Simulation summary

## diamond cubic Si (Fd-3m), B on Si's site next to interstitial Ni, charge 0, spin 1/2, about Cs symmetry, nucleus: Si with 4 Si at 2.36 to 2.38 Å, 2.93 Å from the atom with the most spin, mean of 2 alike
r2SCAN on HSE06 geometries results
remark: another electronic state than HSE06's
local spin population from Voronoi analysis: 0.002 electrons

## 4H-SiC (P63mc), Pt on Si's site, 4H polytype, charge 0, spin 1, on the hexagonal site of Si, about Cs symmetry, nucleus: C with 3 Si at 1.85 to 1.86 Å and 1 Pt at 2.06 Å, 2.06 Å from the atom with the most spin
r2SCAN on HSE06 geometries results
remark: the ground state is unsure
local spin population from Voronoi analysis: 0.263 electrons

## monoclinic hafnia (P2₁/c), Nb_Hf–Sr_Hf, charge 0, spin 1/2, about C1 symmetry, nucleus: Hf with 7 O at 1.97 to 2.41 Å, 2.09 Å from the atom with the most spin
DD-PBE0 on HSE06 geometries results
remark: this charge is never the stable one
local spin population from Voronoi analysis: -0.013 electrons

## hafnium silicate (HfSiO₄) (I4₁/amd), Cu_Hf, charge -2, spin 1/2, about C2v symmetry, nucleus: Si with 4 O at 1.61 to 1.64 Å, 3.58 Å from the atom with the most spin, mean of 2 alike
HSE06 results
local spin population from Voronoi analysis: 0.002 electrons
integrated s spin density inside the atomic PAW sphere: 0.001 electrons
PAW-sphere p spin population of the atom: 0.001 electrons
atomic d spin population ρd (PAW sphere): 0.001 electrons

## bixbyite indium(III) oxide (Ia3̄), Mg_In–Mo_In, charge +1, spin 1/2, on the In site with 6 O at a mean 2.18 Å and the In site with 6 O at a mean 2.19 Å, about C1 symmetry, nucleus: Mo with 6 O at 1.81 to 2.20 Å, part of the defect and with the most spin
r2SCAN on HSE06 geometries results
local spin population from Voronoi analysis: 0.801 electrons

## zinc-blende GaP (F-43m), Ga on P's site, charge -1, spin 1/2, about Cs symmetry, nucleus: Ga with 3 P at 2.35 to 2.37 Å and 1 Ga at 2.52 Å, 2.52 Å from the atom with the most spin
PBEsol on HSE06 geometries results
local spin population from Voronoi analysis: 0.205 electrons

## monoclinic zirconium dioxide, Mg_Zr–Hᵢ, charge 0, spin 1/2, about C1 symmetry, nucleus: O with 1 Mg at 2.12 Å and 3 Zr at 2.15 to 2.26 Å, 2.61 Å from the atom with the most spin
r2SCAN on HSE06 geometries results
remark: this charge is never the stable one
local spin population from Voronoi analysis: 0.035 electrons

## aluminum nitride (AlN), Hf_Al–V_Al, charge 0, spin 1, about Cs symmetry, nucleus: Hf with 5 N at 1.95 to 2.60 Å, part of the defect, 4.3 Å from the atom with the most spin
DD-PBE0 on HSE06 geometries results
local spin population from Voronoi analysis: 0.004 electrons

## ordered Hf₀.₅Zr₀.₅O₂ (Pc), Ag_Hf, polar orthorhombic phase, Hf and Zr in alternate (001) planes, charge +1, spin 1, about C1 symmetry, nucleus: Hf with 7 O at 2.03 to 2.24 Å, 2.24 Å from the atom with the most spin
PBEsol on HSE06 geometries results
remark: a lower, rearranged state exists
local spin population from Voronoi analysis: -0.005 electrons